DFT results

RPBE ΔSCF on r2SCAN+rVV10 geometries predicts that a C atom (bonded to N and 3 C) of intact adsorbed tBuNH2 on Cu(111) (clean surface) (surface concentration Γ = 1.14 nm⁻²) (remark: its lab check passed, but had no case like this; the hole is probably overscreened in this small cell) has a C 1s binding energy (referenced to the Fermi level, calibrated to one measured line) of 286.55 eV.
r2SCAN ΔSCF on r2SCAN+rVV10 geometries predicts that a C atom (bonded to H and 2 C, and to 3 Co of the surface; one of 2 alike) of intact adsorbed Mo(C6H6)2 on Co(0001) (clean surface) (surface concentration Γ = 1.19 nm⁻²) (remark: its lab check passed, but had no case like this; partly dissociated, with a bond stretched by over 18%) has a C 1s binding energy (referenced to the Fermi level, calibrated to one measured line) of 284.60 eV.
RPBE ΔSCF on r2SCAN+rVV10 geometries gives a C atom (in C2H6N; bonded to 3 H and N; one of 2 alike) of the adsorbed product of the step SiMe3(NMe2) → SiMe3* + NMe2* on Rh(111) (clean surface) (surface concentration Γ = 1.01 nm⁻²) (remark: its lab check passed, but had no case like this; the product may have lower forms) a C 1s binding energy (referenced to the Fermi level, calibrated to one measured line) of 285.02 eV.
HSE06 ΔSCF on r2SCAN+rVV10 geometries predicts that a C atom (in C2H5Zn; bonded to 2 H, C and Zn) of reacted ZnEt2 (split into C2H5Zn (on O) and C2H5 (on Al)) on clean surface of Al₂O₃ in the amorphous phase (surface concentration Γ = 0.90 nm⁻²) (remark: its lab check passed, but had no case like this; one small patch, and a learned potential made the glass; other products may be lower) has a BE(C 1s) relative to E_vac of the surface prior to adsorption (single-line experimental calibration) of 289.33 eV.
r2SCAN ΔSCF on r2SCAN+rVV10 geometries predicts that a C atom (in C12H21O5Ti; bonded to 3 H and C; C-C 1.49 Å) of the adsorbed product of the step O-Ti(C5Me5)(OMe)2* + O3 → O-Ti(OMe)2(C5Me5O3)* (earlier: Ti(C5Me5)(OMe)3 binds at O-H and loses OMe as MeOH) on (101)-oriented α-cristobalite SiO₂ with a single-silanol surface concentration of 4.9 × 10¹⁴ cm⁻² (surface concentration Γ = 0.61 nm⁻²) (remark: its lab check passed, but had no case like this; the product may have lower forms) has a BE(C 1s) relative to E_vac of the surface prior to adsorption (single-line experimental calibration) of 291.09 eV.
r2SCAN ΔSCF on r2SCAN+rVV10 geometries predicts that a C atom (bonded to 3 H and C; one of 2 alike) of intact adsorbed HNEt2 on Ir(111) slab with a p(2×2) array of O adatoms in threefold fcc positions (¼ monolayer) (surface concentration Γ = 0.98 nm⁻²) (remark: its lab check passed, but had no case like this) has a C 1s binding energy (referenced to the Fermi level, calibrated to one measured line) of 284.39 eV.
HSE06 ΔSCF on r2SCAN+rVV10 geometries predicts that a C atom (in C8H24N4Ta; bonded to 3 H and N; one of 8 alike) of reacted Ta(NMe2)5 (split into C8H24N4Ta (on Ge) and C2H6N (on Ge)) on bare Ge(100), with buckled dimers (p(2×2)) (coverage 0.78 per nm²) (remark: its lab check passed, but had no case like this; other products may be lower) has a BE(C 1s) relative to E_vac of the surface prior to adsorption (single-line experimental calibration) of 291.02 eV.
r2SCAN ΔSCF on r2SCAN+rVV10 geometries gives a C atom (in C4H12GaN2; bonded to 3 H and N; one of 4 alike) of the adsorbed product of the step O-H* + Ga(NMe2)3 → O-Ga(NMe2)2* + HNMe2 on HfO₂(-111) (monoclinic, hydroxylated, 2.3 terminal OH nm⁻² + 2.3 bridging OH nm⁻²) (surface concentration Γ = 0.76 nm⁻²) (remark: its lab check passed, but had no case like this; the product may have lower forms) a BE(C 1s) relative to E_vac of the surface prior to adsorption (single-line experimental calibration) of 290.50 eV.
HSE06 ΔSCF on r2SCAN+rVV10 geometries gives a C atom (bonded to H and 2 C; one of 3 alike) of intact adsorbed pyridine on fluorinated anatase TiO₂(101) bearing F at 5.2 terminal and 5.2 bridging sites per nm² (surface concentration Γ = 0.86 nm⁻²) (remark: its lab check passed, but had no case like this) a BE(C 1s) relative to E_vac of the surface prior to adsorption (single-line experimental calibration) of 291.63 eV.
r2SCAN ΔSCF on r2SCAN+rVV10 geometries gives a C atom (bonded to 3 H and O) of intact adsorbed SiMe3(OMe) on bare C54-TiSi2(001) (coverage 0.64 per nm²) (remark: its lab check passed, but had no case like this; the thin slab distorts; the surface is metastable, as it has a lower form; at best metastable, as a reacted form is lower; a bond of the surface opens) a C 1s binding energy (referenced to the Fermi level, calibrated to one measured line) of 287.10 eV.
PBEsol ΔSCF on r2SCAN+rVV10 geometries predicts that a C atom (bonded to 3 H and N; one of 8 alike) of intact adsorbed Hf(NMe2)4 on AlN(10-10), with one F on each top Al and one H on each top N (coverage 1.08 per nm²) (remark: its lab check passed, but had no case like this) has a BE(C 1s) relative to E_vac of the surface prior to adsorption (single-line experimental calibration) of 291.32 eV.
HSE06 ΔSCF on r2SCAN+rVV10 geometries gives a C atom (in C5H7O2; bonded to O and 2 C; one of 2 alike) of reacted acetylacetone (enol) (split into C5H7O2 (on La) and H (on O)) on clean hexagonal La₂O₃(0001) (surface concentration Γ = 0.83 nm⁻²) (remark: its lab check passed, but had no case like this; other products may be lower; a little less sure, as it converged slowly) a BE(C 1s) relative to E_vac of the surface prior to adsorption (single-line experimental calibration) of 291.95 eV.